{"formula": "a free-standing (100) film of 5 cation layers cut from monoclinic (P21/c) ZrO2", "case": "bare", "xc": "r2SCAN+rVV10", "remark": "not checked against measurements", "⟨q_Bader⟩ of cations in cation layer 1 (numbered from the higher-E_vac side) [e]": 2.58, "⟨q_Bader⟩ of cations in cation layer 2 (numbered from the higher-E_vac side) [e]": 2.66, "⟨q_Bader⟩ of cations in cation layer 3 (numbered from the higher-E_vac side) [e]": 2.67, "⟨q_Bader⟩ of cations in cation layer 4 (numbered from the higher-E_vac side) [e]": 2.64, "⟨q_Bader⟩ of cations in cation layer 5 (numbered from the higher-E_vac side) [e]": 2.59}
{"formula": "polar o-phase (Pca21) HfO2 (011) film with 6 layers of metal ions and vacuum on both sides", "case": "P along [001], double-sided H2O adsorption (3 per face) with 1 H⁺ removed at P+ and re-adsorbed at P−, all per 37 Å² cell", "xc": "r2SCAN+rVV10", "remark": "not checked against measurements", "average cation Bader charge in cation layer 1 (counted from the positive polar surface) [e]": 2.66, "average cation Bader charge in cation layer 2 (counted from the positive polar surface) [e]": 2.67, "average cation Bader charge in cation layer 3 (counted from the positive polar surface) [e]": 2.66, "average cation Bader charge in cation layer 4 (counted from the positive polar surface) [e]": 2.66, "average cation Bader charge in cation layer 5 (counted from the positive polar surface) [e]": 2.67, "average cation Bader charge in cation layer 6 (counted from the positive polar surface) [e]": 2.65}
{"formula": "a free-standing (01-12) film of 8 cation layers cut from α (corundum, R-3c) Ga2O3", "case": "indexed on a 5.0 × 5.0 × 13.4 Å cell, with 1 H2O taken up on each face per 27 Å² cell", "xc": "r2SCAN+rVV10", "remark": "not checked against measurements", "layer-averaged cation Bader charge (cation layer 1 from the surface, mean of top and bottom) [e]": 1.95, "layer-averaged cation Bader charge (cation layer 2 from the surface, mean of top and bottom) [e]": 1.96, "layer-averaged cation Bader charge (cation layer 3 from the surface, mean of top and bottom) [e]": 1.98, "layer-averaged cation Bader charge (cation layer 4 from the surface, mean of top and bottom) [e]": 1.98}
{"formula": "unsupported 16-cation-layer Hf0.5Zr0.5O2 (-101) slab cleaved from the monoclinic P21/c phase", "case": "alternating Hf/Zr atomic layers, clean surfaces", "xc": "r2SCAN+rVV10", "remark": "not checked against measurements", "layer-averaged cation Bader charge (cation layer 1 from the surface, mean of top and bottom) [e]": 2.59, "layer-averaged cation Bader charge (cation layer 2 from the surface, mean of top and bottom) [e]": 2.66, "layer-averaged cation Bader charge (cation layer 3 from the surface, mean of top and bottom) [e]": 2.66, "layer-averaged cation Bader charge (cation layer 4 from the surface, mean of top and bottom) [e]": 2.67, "layer-averaged cation Bader charge (cation layer 5 from the surface, mean of top and bottom) [e]": 2.66, "layer-averaged cation Bader charge (cation layer 6 from the surface, mean of top and bottom) [e]": 2.66}
{"formula": "Pbcn TiO2 (110) slab model (α-PbO2 prototype, 3 cation layers, no substrate)", "case": "indices based on a 4.5 × 5.5 × 4.9 Å unit cell, bare surfaces", "xc": "r2SCAN+rVV10", "remark": "not checked against measurements", "layer-averaged cation Bader charge (cation layer 1 from the surface, mean of top and bottom) [e]": 2.30, "layer-averaged cation Bader charge (cation layer 2 from the surface, mean of top and bottom) [e]": 2.35}
{"formula": "free-standing (110) film of 7 cation layers cut from zinc blende (F-43m) ZnO", "case": "indices based on a 4.5 × 4.5 × 4.5 Å unit cell, bare surfaces", "xc": "r2SCAN+rVV10", "remark": "not checked against measurements", "layer-averaged cation Bader charge (cation layer 1 from the surface, mean of top and bottom) [e]": 1.22, "layer-averaged cation Bader charge (cation layer 2 from the surface, mean of top and bottom) [e]": 1.25, "layer-averaged cation Bader charge (cation layer 3 from the surface, mean of top and bottom) [e]": 1.25, "layer-averaged cation Bader charge (cation layer 4 from the surface, mean of top and bottom) [e]": 1.26}
{"formula": "free-standing (01-11) film of 6 cation layers cut from hexagonal (P-3m1) La2O3", "case": "indices based on a 3.9 × 3.9 × 6.1 Å unit cell, bare surfaces", "xc": "r2SCAN+rVV10", "remark": "not checked against measurements", "layer-averaged cation Bader charge (cation layer 1 from the surface, mean of top and bottom) [e]": 2.07, "layer-averaged cation Bader charge (cation layer 2 from the surface, mean of top and bottom) [e]": 2.08, "layer-averaged cation Bader charge (cation layer 3 from the surface, mean of top and bottom) [e]": 2.08}